{"compound": "dimerized Si(100)-(2×1), θ(H) = 1 ML, one H on every dimer atom", "system": "reaction Si-H* + GaMe3 → Si-GaMe2* + CH4 (ligand exchange on a hydrogen-ended surface), 1.18 nm² slab cell", "method": "transition-state theory on ωB97M-V//r2SCAN+rVV10 with a CCSD(T) cluster correction", "remark": "not checked against measurements", "log10 of the rate in s⁻¹ per unoccupied site for gas-phase reactant at 1 Torr crossing the barrier at 100 °C": -11.5, "log10 of the rate in s⁻¹ per unoccupied site for gas-phase reactant at 1 Torr crossing the barrier at 200 °C": -9.0, "log10 of the rate in s⁻¹ per unoccupied site for gas-phase reactant at 1 Torr crossing the barrier at 300 °C": -7.3, "log10 of the rate in s⁻¹ per unoccupied site for gas-phase reactant at 1 Torr crossing the barrier at 400 °C": -6.1, "log k (base 10, s⁻¹) referenced to the adsorbed state, T = 100 °C": -5.2, "log k (base 10, s⁻¹) referenced to the adsorbed state, T = 200 °C": -1.4}
{"compound": "Pd3Si", "space_group": "Pnma, orthorhombic", "system": "r2SCAN-optimized geometry with lattice parameters c < a < b", "method": "HSE06 + Boltzmann transport with a constant mean free path", "remark": "the same calculation in r2SCAN missed its lab check", "weak-field ordinary Hall coefficient at 295 K with the magnetic field along the a axis [×10⁻¹⁰ m³/C]": 6.12, "ordinary Hall coefficient R0 at 295 K in a weak field parallel to b (negative for electron-like carriers) [×10⁻¹⁰ m³/C]": -12.8, "low-field ordinary Hall coefficient RH at 295 K for B ∥ c [×10⁻¹⁰ m³/C]": 4.27, "orientation-averaged normal Hall coefficient at 295 K (low field, negative for n-type conduction) [×10⁻¹⁰ m³/C]": -0.818}
{"compound": "polar orthorhombic (Pca21) Hf0.5Zr0.5O2 with uncompensated vacancies on 3.12% of the O sites", "system": "(111) film at +2% biaxial strain, one quasi-random Hf16Zr16O62 cell, single domain, axis 1 the long one and 3 along the polarization as counted from fluorite", "method": "r2SCAN+rVV10", "remark": "not checked against measurements", "e33 [C m⁻²]": -1.75, "e31 [C m⁻²]": -2.14, "e32 [C m⁻²]": -1.74, "e15 [C m⁻²]": -0.35, "e24 [C m⁻²]": 0.68}
{"compound": "3C-silicon carbide", "system": "substitutional Au on the Si site, neutral defect with 3 unpaired electrons, concentration 1 × 10²⁰ cm⁻³", "method": "PBEsol (partly with r2SCAN force constants) + T-matrix and Boltzmann transport", "remark": "the same calculation in r2SCAN missed its lab check; leaves out scattering by the defect's spin or reorientation; from a small supercell, whose images affect the defect strongly", "mean phonon scattering rate at 2 THz due solely to defect-induced IFC changes [ns⁻¹]": 0.083, "mean phonon scattering rate at 3 THz due solely to defect-induced IFC changes [ns⁻¹]": 0.49, "mean phonon scattering rate at 4 THz due solely to defect-induced IFC changes [ns⁻¹]": 2.0, "mean phonon scattering rate at 6 THz due solely to defect-induced IFC changes [ns⁻¹]": 41, "mean phonon scattering rate at 8 THz due solely to defect-induced IFC changes [ns⁻¹]": 120, "mean phonon scattering rate at 12 THz due solely to defect-induced IFC changes [ns⁻¹]": 86}